DFT results

r2SCAN molecular dynamics gives the recoil ejection of Mo from the surface of initially bare Mo(100), then modified (added N: 10.1 per nm²) (kick along the outward normal to the Mo atom, which has 9 Mo-Mo and 4 Mo-N bonds to the surface and lies 0.25 Å below the highest atom, 0.79 nm² cell at 0 K, one trajectory after a recoil of 7.634 eV) a peak restoring force on Mo of 3.78 eV/Å, a Mo height change z − z_0 at the peak restoring force of 1.34 angstrom, an emission angle with respect to the normal at the moment the molybdenum escapes the surface of 10 deg, a lateral kinetic energy of the Mo atom as it clears the surface of 0.01 eV, a slab kinetic energy at the moment of Mo escape of 0.38 eV and a maximum displacement magnitude among slab atoms when the Mo recoil has just cleared the surface of 0.22 angstrom.